{"compound": "beta-Si3N4", "system": "Os substitutional on Si, charge 0, atom: Si with 4 N at 1.69 to 1.75 Å, 3.0 Å from the defect", "method": "PBEsol ΔSCF on r²SCAN geometries", "remark": "such values missed their lab check; the frozen core may make Si's shifts 10 to 20% too large", "core-level Si 2p binding-energy shift (relative to the perfect crystal) [eV]": -0.36}
{"compound": "gas-phase dissociative ionization e⁻ + TaMe3 → TaMe2 + CH3⁺ + 2 e⁻", "method": "B2GP-PLYP-D3(BJ)//ωB97X-D3(BJ)", "remark": "not checked against measurements; a ground state's spin is unsure; spin-contaminated", "thermochemical threshold energy at 0 K [eV]": 12.89}
{"compound": "polar tetragonal (P4mm) BaTiO3(001) slab between the (001) faces of two short-circuited platinum electrodes", "system": "17 cation planes thick, ending in TiO2, at -3% biaxial strain, fcc Pt strained to fit the film, abrupt single-domain model, planes counted from the interface that the polarization points away from", "method": "r²SCAN+rVV10", "remark": "not checked against measurements", "density of states at the Fermi level in cation plane 7 [per eV per cation]": 5.6e-06, "density of states at the Fermi level in cation plane 8 [per eV per cation]": 7.6e-08, "density of states at the Fermi level in cation plane 9 [per eV per cation]": 4.5e-06, "density of states at the Fermi level in cation plane 10 [per eV per cation]": 2.1e-07, "density of states at the Fermi level in cation plane 11 [per eV per cation]": 6e-05, "density of states at the Fermi level in cation plane 12 [per eV per cation]": 4.3e-06}
{"compound": "the gas-phase dissociation ZnEt(iBu) → ZnEt + iBu", "method": "PBE0-D3(BJ)//ωB97X-D3(BJ)", "remark": "not checked against measurements", "bond dissociation energy at 0 K [eV]": 2.78}
{"compound": "(-111)-oriented monoclinic HfO2 after surface hydroxylation (2.3 × 10¹⁴ terminal and 2.3 × 10¹⁴ bridging OH groups/cm²)", "system": "Hf atom (in Br3Hf; bonded to 3 Br, and to 3 O of the surface) of the adsorbed product of the step O-H* + HfBr4 → O-HfBr3* + HBr, adsorbate coverage of 0.76 per nm²", "method": "r²SCAN+rVV10", "remark": "the product may have lower forms", "shortest bond length Hf-Br [Å]": 2.51, "longest bond length Hf-Br [Å]": 2.75, "shortest bond length Hf-O (to the surface) [Å]": 1.99, "longest bond length Hf-O (to the surface) [Å]": 2.21, "height above the adsorbate-free surface's top heavy atom [Å]": 0.6}
{"compound": "4H-SiC", "space_group": "P63mc", "system": "interstitial N, net spin 1 μB at charge +2 and 0 μB at charge +1", "method": "DD-r²SCAN", "remark": "such values missed their lab check", "emission width at 0 K (electron capture at charge +2) [eV]": 0.49}
{"compound": "HfO2 (orthorhombic, (100) orientation) on Al2O3 (amorphous)", "system": "Hf atom (bonded to 7 O at 2.04 to 2.28 Å; 6.4 Å into the orthorhombic HfO2 from the interface) in a stack", "method": "PBEsol ΔSCF on HSE06 geometries", "remark": "atoms' shifts narrowly missed their lab check; one small model of the interface; the frozen core made Hf's shifts 21% too large in test molecules", "core-level Hf 4f binding-energy shift (relative to the mean line inside the orthorhombic HfO2) [eV]": 0.02, "initial-state part of the Hf 4f shift (relative to the mean line inside the orthorhombic HfO2) [eV]": 0.02, "final-state (screening) part of the Hf 4f shift (relative to the mean line inside the orthorhombic HfO2) [eV]": 0.00}
{"compound": "monoclinic (P21/c) ZrO2 with N on 3.12% of the anion sites and F on 3.12% of the anion sites", "system": "Zr32O60N2F2 periodic cell, no epitaxial constraint, relaxed lattice", "method": "DFT-HSE06", "mean static permittivity (at fixed strain)": 19.1, "lowest principal static permittivity (at fixed strain)": 16.4, "middle principal static permittivity (at fixed strain)": 20.1, "highest principal static permittivity (at fixed strain)": 20.9}
{"compound": "the gas-phase dissociation Si(vinyl) → Si + C2H3", "method": "ωB97M-V//ωB97X-D3(BJ)", "remark": "not checked against measurements", "bond dissociation energy at 0 K [eV]": 3.52}
{"compound": "gas-phase dissociative electron attachment e⁻ + MoO2(OEt) → MoO(OEt) + O⁻", "method": "r²SCAN-D4//ωB97X-D3(BJ)", "remark": "not checked against measurements", "thermochemical threshold energy at 0 K [eV]": 5.07}
{"compound": "Al(CH3)ClI(a) → Al(CH3)I(a) + Cl(a) on the Al-terminated (110) face of Al3Ta", "method": "RPBE//rev-vdW-DF2", "remark": "this method puts whole depositions too far uphill", "reaction energy (each species adsorbed separately) [eV]": 0.34}
{"compound": "a-InGaZnO4 obtained at a quenching rate of 3 K ps⁻¹", "system": "Zn atom (bonded to 4 O at 1.96 to 2.01 Å), melt-quench model no. 7, without defects", "method": "DFT-r2SCAN", "remark": "such values missed their lab check; a learned potential made the glass", "quadrupole coupling C_Q of ⁶⁷Zn [MHz]": -17.4, "field-gradient asymmetry η": 0.21}